Computed values

With r2SCAN meta-GGA, we obtain for Y3Sc (Pmmn) a plasma frequency of 2.61 eV, a rms Fermi velocity of 3.07 ×10⁵ m/s, a resistivity times mean free path of 23.5 ×10⁻¹⁶ Ω m², a lowest plasma frequency of 2.18 eV, a highest plasma frequency of 3.30 eV and a resistivity times mean free path along best axis of 15.4 ×10⁻¹⁶ Ω m².

With HSE06 hybrid DFT, we obtain for Er(ClO4)3·H2O (P-1, no. 2) (remark: 4f levels left out) a calculated least direct gap of 7.68 eV.